DFT results

DFT (r2SCAN) run on Sr₃LiAs₂H [Pnma], at 300 K finished: size of cubic forces relative to harmonic forces in per cent for classical thermal motion = 18, percentage of the inverse lifetime of heat-carrying phonons due to four-phonon collisions = 11, wave-like tunneling share of κL in percent = 7